First-principles data

La3AsO7 (Cmcm) / DFT-r2SCAN / mean Bader charge (La): 2.14 e / mean Bader charge (As): 2.75 e / mean Bader charge (O): -1.31 e
EuNa3F7 (#8) / DFT-r2SCAN / mean Bader charge (Na): 0.91 e / mean Bader charge (Eu): 2.44 e / mean Bader charge (F): -0.74 e
AgCo2Zr6 (#71) / DFT-r2SCAN / mean Bader charge (Zr): 0.95 e / mean Bader charge (Co): -1.98 e / mean Bader charge (Ag): -1.73 e
BaCa2MoN4 (Pmn21) / DFT-r2SCAN / mean Bader charge (Ba): 1.41 e / mean Bader charge (Ca): 1.49 e / mean Bader charge (Mo): 2.17 e / mean Bader charge (N): -1.64 e
C13H13O5PW (#2) / r2SCAN+rVV10 / mean Bader charge (W): 1.54 e / mean Bader charge (H): 0.03 e / mean Bader charge (C): 0.21 e / mean Bader charge (P): 1.34 e / mean Bader charge (O): -1.20 e
In6Sc5Ca (#71) / DFT-r2SCAN / mean Bader charge (Ca): 1.25 e / mean Bader charge (Sc): 1.34 e / mean Bader charge (In): -1.32 e
Pt4LaP6 (#15) / DFT-r2SCAN / mean Bader charge (La): 1.70 e / mean Bader charge (Pt): -0.43 e / mean Bader charge (P): 0.01 e
SnB2S4 (#14) / DFT-r2SCAN / mean Bader charge (Sn): 1.14 e / mean Bader charge (B): 1.64 e / mean Bader charge (S): -1.10 e
Au4Hf (#62) / DFT-r2SCAN / mean Bader charge (Hf): 1.95 e / mean Bader charge (Au): -0.49 e
ZnRb2Ge2O6 (#20) / DFT-r2SCAN / mean Bader charge (Rb): 0.87 e / mean Bader charge (Zn): 1.33 e / mean Bader charge (Ge): 2.43 e / mean Bader charge (O): -1.32 e
CdGa2TeO6 (C2/c) / DFT-r2SCAN / mean Bader charge (Cd): 1.36 e / mean Bader charge (Ga): 1.95 e / mean Bader charge (Te): 2.43 e / mean Bader charge (O): -1.28 e
ZnNbTi6 (#123) / DFT-r2SCAN / mean Bader charge (Ti): 0.54 e / mean Bader charge (Nb): -1.69 e / mean Bader charge (Zn): -1.57 e